Simulation summary

Calculations on ordered Hf₀.₅Ti₀.₅S₂ in P-6m2, no. 187 (superlattice, 1/1 stacking) with r2SCAN+D3(BJ) (remark: doubtful) yield a unit-cell parameter c of 12.20 Å. With r2SCAN, we obtain for MnGaB in C2/m (remark: doubtful) a unit-cell parameter c of 5.671 Å and a mean Ga–neighbor distance (2 nearest neighbors) of 2.200 Å. Calculations on Ba₂SbSnP in P2₁/m, no. 11 with r2SCAN (remark: doubtful) yield a unit-cell parameter c of 11.10 Å. With PBEsol, we obtain for MnCo₂Ga₄ in P4/mmm, no. 123 (remark: doubtful) a unit-cell parameter c of 5.734 Å. Calculations on MnCuCo₄Sn₂ in P4/mmm, no. 123 (superlattice, 1/1 stacking) with PBEsol (remark: doubtful) yield a unit-cell parameter c of 6.775 Å. With r2SCAN, we obtain for BaSrCaSnO in Pmmm, no. 47 (superlattice, 1/1 stacking) (remark: doubtful) a unit-cell parameter c of 5.314 Å.